cesium indium oxide (CsInO2) [#92] was studied in r2SCAN+rVV10, where its mass per unit volume equals 5.53 g/cc and its atomisation energy per atom equals 4.00 eV atom⁻¹. NaAg3Sc4S8 [R3m] was studied in r2SCAN, where its λ (r2SCAN, 0.05 holes/atom) equals 0.63, its logarithmic average phonon frequency ω_log at 0.05 holes per atom in r2SCAN equals 5.3 meV, its anisotropic T_c at a doping of 0.05 holes per atom (r2SCAN) equals 1.4 K and its r2SCAN-calculated critical temperature for superconductivity at a hole doping level of 0.05 per atom equals 1.3 K.